cubic AlCuPdIr (F-43m), uniaxial strain ∥ [110]: +0.5%; DFT (PBEsol); lowest optical phonon at the zone centre (negative if imaginary) 152.9 cm⁻¹
Hf2Mo (I4/mmm); DFT (r2SCAN); lowest optical phonon at the zone centre (negative if imaginary) 90.21 cm⁻¹
triclinic ordered Al₀.₇₅Ga₀.₂₅O (P1); DFT (r2SCAN); lowest optical phonon at the zone centre (negative if imaginary) 145.4 cm⁻¹; mean electronic relative permittivity 3.888; long-wavelength refractive index (mean over directions) 1.972
orthorhombic InHg₂KSe₄ (I222); DFT (r2SCAN); lowest optical phonon at the zone centre (negative if imaginary) 35.84 cm⁻¹; mean electronic relative permittivity 5.795; long-wavelength refractive index (mean over directions) 2.407
ZrSi2 (Cmcm), +3% uniaxial strain along [100], other dimensions held; DFT (PBEsol); lowest optical phonon at the zone centre (negative if imaginary) 143.8 cm⁻¹
monoclinic GaCuK₂F₆ (C2/m); SevenNet-l3i5 (machine-learned potential); lowest optical phonon at the zone centre (negative if imaginary) -38.67 cm⁻¹
monoclinic NbBe₅O₆ (C2/m); DFT (PBEsol); lowest optical phonon at the zone centre (negative if imaginary) -384.9 cm⁻¹
Au3NbSe3Te (R3m); DFT (PBEsol); lowest optical phonon at the zone centre (negative if imaginary) 35.52 cm⁻¹
orthorhombic NiIr₂La₂ (Immm), (001) plane strained biaxially by +4.5%, remaining dimensions unchanged; PET-OMat-S (machine-learned potential); lowest optical phonon at the zone centre (negative if imaginary) 53.20 cm⁻¹
delafossite CoPdO₂, uniaxial strain ∥ [1-100]: +1.5%; DFT (PBEsol); lowest optical phonon at the zone centre (negative if imaginary) 160.9 cm⁻¹
monoclinic ordered NaGaTe₀.₅Se₁.₅ (C2); HISS; lowest optical phonon at the zone centre (negative if imaginary) 51.87 cm⁻¹
tetragonal VTiGe (I4/mmm); HSEsol; lowest optical phonon at the zone centre (negative if imaginary) 141.9 cm⁻¹
tetragonal SnPt₂Rh (P4/mmm), uniaxial strain ∥ [110]: +2.4%; DFT (r2SCAN); lowest optical phonon at the zone centre (negative if imaginary) 95.09 cm⁻¹
rhombohedral Zn₂BeMgTe₄ (R3m); DFT (PBEsol); lowest optical phonon at the zone centre (negative if imaginary) 31.59 cm⁻¹
monoclinic Al₃Ga₂O₈ (C2/m); DFT (r2SCAN); lowest optical phonon at the zone centre (negative if imaginary) 162.2 cm⁻¹
monoclinic Ag₂BaSiTe₃Se (Cm); SevenNet-l3i5 (machine-learned potential); lowest optical phonon at the zone centre (negative if imaginary) 22.26 cm⁻¹